TaPtS2Se2 (C2/m, no. 12) / rVV10 / density of states within about 0.2 eV of the Fermi level: 0.538 states/eV per atom
PtNiAl3 (P3m1, no. 156), -1% isotropic strain within the (11-20) plane / PBEsol / density of states within about 0.2 eV of the Fermi level: 0.209 states/eV per atom / energy relative to the unstrained cell: 2.835 meV/atom / mean in-plane stress, positive in tension: -3.122 GPa
HfNiGe2 (Pmc21, no. 26) / PBE / density of states within about 0.2 eV of the Fermi level: 0.555 states/eV per atom / shear modulus (Hill average): 38.05 GPa / Young's modulus (Hill average): 102.2 GPa
MgAgCdSn (F-43m) / r2SCAN / density of states within about 0.2 eV of the Fermi level: 0.441 states/eV per atom / mean Fermi velocity: 11.09 10⁵ m/s